Computed values

Q: What does PBEsol give for Al6Fe5Mn (Cmmm)?
A: The density of states within about 0.4 eV of the Fermi level is 1.059 states/eV per atom, the spin polarisation near the Fermi level is -50.72 %, the shear modulus (Hill average) is 98.86 GPa, the Young's modulus (Hill average) is 251.2 GPa, the largest spin moment on one atom is 2.371 μB and the Poisson's ratio (Hill average) is 0.271.

Task: estimate the PBEsol result for AlGaCuHf (Pmmm).
Answer: density of states within about 0.4 eV of the Fermi level 0.358 states/eV per atom

Task: estimate the r2SCAN result for Ga on the In site in InLa2SrN (P2/m) (site fraction 1/6).
Answer: density of states within about 0.4 eV of the Fermi level 0.503 states/eV per atom

Q: What does LDA give for 1T-chromium ditelluride (P-3m1)?
A: The density of states within about 0.4 eV of the Fermi level is 0.561 states/eV per atom, the spin polarisation near the Fermi level is 48.74 % and the largest spin moment on one atom is 3.064 μB.